Computed values

At the r2SCAN meta-GGA level, BaPt4In4 in P42/nmc shows a real part of the relative permittivity at 633 nm of -8.9 and an imaginary part of the dielectric function at 633 nm of 16.
At the r2SCAN meta-GGA level, HfCo2B2 in I4/mmm, tetragonal shows a V/N of 10.0 Å3/atom.
According to r²SCAN+U, Tl2PbPu3O12 in P-1, triclinic has a lead 6p occupation number per atom of 0.7, a mean energy of the filled lead 6p states measured from the valence band edge of -3.33 eV, a plutonium 6d occupation number per atom of 1.6, a mean energy of the filled plutonium 6d states measured from the valence band edge of -3.70 eV, a plutonium 5f occupation number per atom of 4.7 and a mean energy of the filled plutonium 5f states measured from the valence band edge of -2.09 eV.
According to HSE06 hybrid DFT, C15H13ClN2O2S in P-1, triclinic has a calculated smallest direct gap of 3.23 eV and a calculated electronic band gap Eg with SOC included of 3.06 eV.
According to r2SCAN meta-GGA, La3Mg7Zn4 in C2/m, monoclinic has a lanthanum 5d occupation number per atom of 3.1, an occupied La 5d band centre relative to EF of -1.41 eV, a lanthanum 4f occupation number per atom of 0.1, an occupied La 4f band centre relative to EF of -0.91 eV, a zinc 3d occupation number per atom of 10 and an occupied Zn 3d band centre relative to EF of -7.16 eV.
According to r²SCAN+U+rVV10, NiRe2O8·4H2O in P-1, triclinic has a me* (DOS) of 3.6 m_e, an effective density of states in the conduction band at 300 K of 1.7e+20 cm⁻³, an energy separation to the next conduction band of the same spin of 0.14 eV, an E_CBM(opposite spin) − E_CBM of 0.16 eV, a hole effective mass of 13 m_e and a DOS effective mass m*_DOS (holes) of 10 m_e.
At the r²SCAN+U level, Rb4Mn3F10 in I4/mmm, tetragonal shows an electron effective mass of 0.52 m_e.
At the r2SCAN meta-GGA level, Fe2GaAl in P4/mmm shows a bulk elastic modulus of 142 GPa.
According to r2SCAN meta-GGA, Lu5Ir2 in C2/c, monoclinic has a formation energy of -0.75 eV/atom.
According to r2SCAN meta-GGA, LaGeTeO6 in P312, trigonal has a logarithmic volume derivative of the magnetic moment of 0.15 and a bulk modulus of 138 GPa.
At the r2SCAN meta-GGA level, Ca2ZrPt4Ge3 in P-4m2, tetragonal shows an absolute value of the nuclear quadrupole coupling constant of zirconium of 14.0 MHz and a frequency of the uppermost Zr NQR line of 4.21 MHz.
According to HSE06 hybrid DFT, ScPaTe4 in P2/m has a calculated Eg of 1.47 eV.
According to r2SCAN meta-GGA, Ni8In2Se in P4/mmm has a bulk elastic modulus of 169 GPa.
At the r2SCAN meta-GGA level, Ta4W3Ir in Pmmm, orthorhombic shows an average Bader charge of Ta of 0.93 e, an average Bader charge of W of -0.66 e and an average Bader charge of Ir of -1.72 e.
At the r2SCAN meta-GGA level, CuZnIrO4 in Imma, orthorhombic shows a V/N of 11.1 Å3/atom.
According to r2SCAN meta-GGA, LaNbPt2Sn2 in Pmn21 has a calculated smallest direct gap of 0.85 eV and a calculated electronic band gap Eg with SOC included of 0.54 eV.
At the r2SCAN meta-GGA level, AlAsO4 in C2221, orthorhombic shows an energy separation ΔE to the next valence band of 0.26 eV.
According to r2SCAN meta-GGA, RuO2F in Pnna has a formation energy of -1.24 eV/atom.
At the r2SCAN meta-GGA level, TiCoGe in P-62m shows a Drude plasma energy ħΩ_p of 1.86 eV, a root-mean-square Fermi velocity of 2.33 ×10⁵ m/s, a ρλ of 36.0 ×10⁻¹⁶ Ω m², a minimum plasma frequency of 0.70 eV, a maximum plasma frequency of 3.06 eV and a ρλ along the most favorable axis of 13.9 ×10⁻¹⁶ Ω m².
At the r2SCAN meta-GGA level, ZrCo5Si3 in P63/m shows a formation energy of -0.52 eV/atom.
At the HSE06 hybrid DFT level, Th6OsCl15 in Im-3m, cubic shows a calculated Eg of 0.00 eV.
According to r2SCAN meta-GGA, Ti2MnAu in P4/mmm has a stiffness matrix element C11 of 185 GPa, a stiffness matrix element C12 of 67.0 GPa, a stiffness matrix element C13 of 101 GPa, a stiffness matrix element C33 of 141 GPa, a stiffness matrix element C44 of 93.7 GPa and a stiffness matrix element C66 of 36.2 GPa.
According to r2SCAN meta-GGA, β-UO2(SO4) in P21/c has a mh at 13° to the (001) plane normal of 5.2 m_e, an effective hole mass parallel to b of 6.6 m_e and an effective mass of holes at 13° to the a-axis of 10 m_e.
At the r2SCAN meta-GGA level, TaNb14Fe in P4/mmm, tetragonal shows a net magnetization of 0.042 T and a spin polarization ratio at the Fermi level of -11 %.